DFT results

La$_{2}$Y$_{2}$Zr$_{3}$O$_{12}$ [R$\bar{3}$], Lu on the La site, substitution level 1/4 by HSE06 => ΔE$_{sub}$ 0.1 eV